compound; space group; functional; intrinsic Seebeck coefficient along the direction of highest electrical conductivity at 300 K [μV K⁻¹]; S (undoped, second-best conducting axis, 300 K) [μV K⁻¹]
BaIn2As2; P2/m; HSE06 + spin-orbit coupling; -222; -846